DFT results

We ran DFT-r2SCAN on Co$_{2}$Mn$_{2}$Si$_{3}$PN$_{8}$ (space group P$\bar{4}$) and found that its formation energy from the elements is -0.75 eV atom⁻¹.
When CuGaO3 (space group C2/m) is calculated with DFT-r2SCAN, the formation energy from the elements is -1.25 eV atom⁻¹.
We ran DFT-r2SCAN on UNb$_{3}$ (space group P2$_{1}$/m) and found that its formation energy from the elements is 0.02 eV atom⁻¹.
When Ag2RhSiSe5 (space group P-1) is calculated with HSE06+D3, the formation energy from the elements is -0.41 eV atom⁻¹.
We ran DFT-r2SCAN on Tl5Si2 (space group P-3m1) (no spin) and found that its formation energy from the elements is 0.04 eV atom⁻¹.
We ran r2SCAN+rVV10 on B$_{2}$S$_{2}$O$_{9}$ (space group C2) and found that its formation energy from the elements is -1.78 eV atom⁻¹.
When AgTiVO$_{5}$ (space group Cc) is calculated with r2SCAN+rVV10, the formation energy from the elements is -2.42 eV atom⁻¹.
We ran DFT-r2SCAN on HfFeSi$_{2}$ (space group Immm) and found that its formation energy from the elements is -0.58 eV atom⁻¹.